Q: What does DFT (r2SCAN) give for SrPt (space group P6<sub>3</sub>/mmc, No. 194)?
A: The worst-axis ρ<sub>0λ</sub> is 49.6 ×10⁻¹⁶ Ω m².

Q: What does DFT (r2SCAN) give for NiGeP<sub>3</sub> (space group Cc, No. 9)?
A: The worst-axis ρ<sub>0λ</sub> is 28.8 ×10⁻¹⁶ Ω m².

Q: What does DFT (r2SCAN) give for WCo5 (space group P-62m)?
A: The worst-axis ρ<sub>0λ</sub> is 10.5 ×10⁻¹⁶ Ω m² and the transport spin polarisation is 11 %.

Task: estimate the DFT (r2SCAN) result for MgTi2Ta (space group P4/mmm).
Answer: worst-axis ρ<sub>0λ</sub> 16.0 ×10⁻¹⁶ Ω m²

Task: estimate the r2SCAN+rVV10 result for Ba<sub>8</sub>P<sub>5</sub>Se (space group I-4, No. 82).
Answer: worst-axis ρ<sub>0λ</sub> 73.9 ×10⁻¹⁶ Ω m² and transport spin polarisation -36 %

Q: What does DFT (r2SCAN) give for BaIr<sub>2</sub>GeB (space group I4mm, No. 107)?
A: The worst-axis ρ<sub>0λ</sub> is 29.3 ×10⁻¹⁶ Ω m².

Q: What does DFT (r2SCAN) give for Nd<sub>2</sub>RhSi<sub>3</sub> (space group P6/mmm, No. 191)?
A: The worst-axis ρ<sub>0λ</sub> is 25.5 ×10⁻¹⁶ Ω m².

Q: What does DFT (r2SCAN) give for EuNiGe (space group P2<sub>1</sub>/c, No. 14)?
A: The worst-axis ρ<sub>0λ</sub> is 49.0 ×10⁻¹⁶ Ω m² and the transport spin polarisation is -5 %.